We ran r²SCAN+rVV10 on Sr3Te2S in I4/mmm and found that its nearest neighbours (Sr–S) is 3.03 Å and its nearest neighbours (Sr–Te) is 3.24 Å.